First-principles data

Compound, Space group, Theory, "Smallest vertical energy difference, up to 5 eV, between the electron band and the next band near the conduction band edge in HSE06 [eV]"
kesterite Cu2ZnSnSe4, I-4, HSE, 1.75
stannite-type SnMgCu₂S₄, -, HSE, 1.45